Computed values

HSE06-D3(BJ)//r²SCAN+rVV10 gives the etch step (*Ge)2(*GeH)Ge(OH) + HF(g) → (*Ge)(*GeH)GeF(OH) + *GeH (HF breaking the Ge-Ge back bond) on Ge(100)-(2×1), with one OH and one H on each dimer, and every OH on the same side of the row (at the Ge that starts bonded to O at 1.80, Ge at 2.44, Ge at 2.45 and Ge at 2.52 Å, whose 2.44 Å bond breaks, 1.28 nm² cell) (remark: not checked against measurements) an adsorption energy E<sub>ads</sub> before reaction (negative = exothermic) of -0.75 eV and an E<sub>rxn</sub> (product minus isolated reactants) of 0.11 eV.
HSE06-D3(BJ)//r²SCAN+rVV10 gives the reaction O-H* + Al(OMe)3 → O-Al(OMe)2* + MeOH (first ligand exchange) on α-cristobalite SiO2(101) with 4.9 single silanols per nm² (1.63 nm² cell) (remark: not checked against measurements) an adsorption energy E<sub>ads</sub> of the reactant (negative = exothermic) of -1.93 eV, a ΔE from infinitely separated reactants to infinitely separated products of -1.60 eV, a reaction energy from separated reactants to separated products at the most favorable site found of -1.75 eV, a ΔE<sub>rxn</sub> from separated reactants to products still adsorbed on the surface of -2.67 eV and a desorption energy E<sub>des</sub> of the gaseous product of 1.07 eV.
HSE06-D3(BJ)//r²SCAN+rVV10 with a ωB97M-V cluster correction predicts that the reaction PCl3(g) → PCl2* + Cl* (dissociative adsorption) at the two atoms of one dimer (bare Si and bare Si) on otherwise hydrogen-covered, 2×1-reconstructed (001) surface of silicon (2.36 nm² cell) (remark: not checked against measurements) has an adsorption energy E<sub>ads</sub> of the reactant (negative = exothermic) of -0.97 eV and a relative energy of the product (non-interacting reactants taken as zero) of -3.34 eV.